DFT results

180° polarization domain wall on (11-20) in wurtzite-structure Al0.583Lu0.417N, the armchair inversion boundary, one random arrangement of 240 sites by r²SCAN+rVV10 => mean bond length dav of Al away from the domain wall 1.931 Å, mean bond length dav of Lu away from the domain wall 2.192 Å, average aluminum bond length at the domain wall 1.925 Å, average lutetium bond length at the domain wall 2.207 Å